DFT results

We ran HSE06 hybrid DFT on Pd₃In(311) (Pm3̄m) (film 7.2 angstroms in thickness) and found that its calculated VBM–CBM gap is 0.0 eV. When the (11-20) surface of HfZrCS (R3m) (10.1 Å film) is calculated with HSE06 hybrid DFT, the calculated VBM–CBM gap is 0.0 eV. When TiAl₂ (P2/m) is calculated with DFT (PBEsol), the calculated VBM–CBM gap is 0.0 eV. We ran HISS on PdZnF₆(112̄0) (R3̄) (film 7.5 angstroms in thickness) and found that its calculated VBM–CBM gap is 3.3 eV. We ran DFT (PBEsol) on the (110) surface of Ba2IrAuGe (P4/nmm) (6.5 Å film) and found that its calculated VBM–CBM gap is 0.0 eV. We ran HSE06 hybrid DFT on a (001)-oriented film of Ti₅WRu₆ (approximately 13 Å thick, {110} in cubic notation) and found that its calculated VBM–CBM gap is 0.0 eV. We ran HISS on CaPdAuAg(100) (I4̄m2) (film 6.3 angstroms in thickness) and found that its calculated VBM–CBM gap is 0.0 eV. When FrAlPo2 (C2/c) is calculated with HSE06 hybrid DFT, the calculated VBM–CBM gap is 2.1 eV. We ran HSE06 hybrid DFT on HfW₂RuO₈(010) (Cmm2) (film 6.9 angstroms in thickness) and found that its calculated VBM–CBM gap is 0.0 eV. When InSn₂(001) (I4/mmm) (film 22.1 angstroms in thickness) is calculated with r²SCAN+rVV10+SOC, the calculated VBM–CBM gap is 0.0 eV. We ran r²SCAN+rVV10 on HfGeO₄ (I4₁/a) and found that its calculated VBM–CBM gap is 5.0 eV. When double perovskite Ba₂CaReO₆(100) (I4/m) (film 8.8 angstroms in thickness) is calculated with HSE06 hybrid DFT, the calculated VBM–CBM gap is 0.0 eV. When the (110) surface of Sr4YTe5 (I4/m) (21.7 Å film) is calculated with MS0, the calculated VBM–CBM gap is 0.0 eV. We ran HSE06 hybrid DFT on the (11-20) surface of CdGaSbTe (R3m) (6.6 Å film) and found that its calculated VBM–CBM gap is 1.2 eV. We ran r2SCAN meta-GGA on BaAg₂SiSe₂Te₂(100) (C2) (film 14.7 angstroms in thickness) (remark: doubtful: the cells may differ in a second way, such as a distortion that only some of them made, so their differences needn't come from the stated change) and found that its calculated VBM–CBM gap is 1.2 eV. We ran GW (G₀W₀@r²SCAN) on Na₂Tl₃Br₅(100) (C2/m) (film 12.7 angstroms in thickness) and found that its calculated VBM–CBM gap is 5.1 eV.